Simulation summary

## free-standing (101) slab of polar orthorhombic (Pca21) ZrO₂ with 8 cation layers, polar axis c, at -1.5% biaxial strain, with 1 × (OH⁻ added on the positive face and H⁺ added on the negative face) per 36 Å² cell
r2SCAN+rVV10 results
remark: not checked against measurements
expansion (+) or contraction (−) of the 1–2 cation layer spacing relative to bulk (numbering starts at the face the polarization points toward): -8.4 %
expansion (+) or contraction (−) of the 2–3 cation layer spacing relative to bulk (numbering starts at the face the polarization points toward): -0.4 %
expansion (+) or contraction (−) of the 3–4 cation layer spacing relative to bulk (numbering starts at the face the polarization points toward): 0.0 %
expansion (+) or contraction (−) of the 4–5 cation layer spacing relative to bulk (numbering starts at the face the polarization points toward): 0.2 %
expansion (+) or contraction (−) of the 5–6 cation layer spacing relative to bulk (numbering starts at the face the polarization points toward): -1.5 %
expansion (+) or contraction (−) of the 6–7 cation layer spacing relative to bulk (numbering starts at the face the polarization points toward): 4.6 %

## free-standing (1̄01) slab of monoclinic (P21/c) HfO₂ with 16 cation layers, bare
r2SCAN+rVV10 results
remark: this method missed its lab check
deviation of the cation interplanar spacing d_1,2 from its bulk value (planes indexed from the surface, averaged over the two film surfaces): -9.1 %
deviation of the cation interplanar spacing d_2,3 from its bulk value (planes indexed from the surface, averaged over the two film surfaces): -0.8 %
deviation of the cation interplanar spacing d_3,4 from its bulk value (planes indexed from the surface, averaged over the two film surfaces): 0.9 %
deviation of the cation interplanar spacing d_4,5 from its bulk value (planes indexed from the surface, averaged over the two film surfaces): -0.6 %
deviation of the cation interplanar spacing d_5,6 from its bulk value (planes indexed from the surface, averaged over the two film surfaces): -0.2 %
deviation of the cation interplanar spacing d_6,7 from its bulk value (planes indexed from the surface, averaged over the two film surfaces): 0.0 %

## free-standing (001) slab of polar orthorhombic (Pca21) Hf₀.₅Zr₀.₅O₂ with 4 cation layers, polar axis c, Hf and Zr in alternate planes, bare, faces named by its polarization as cut
r2SCAN+rVV10 results
remark: this method missed its lab check; the film left that phase as it relaxed, and what it became depends on the search
expansion (+) or contraction (−) of the 1–2 cation layer spacing relative to bulk (numbering starts at the face the polarization points toward): 4.6 %
expansion (+) or contraction (−) of the 2–3 cation layer spacing relative to bulk (numbering starts at the face the polarization points toward): 5.2 %
expansion (+) or contraction (−) of the 3–4 cation layer spacing relative to bulk (numbering starts at the face the polarization points toward): 4.6 %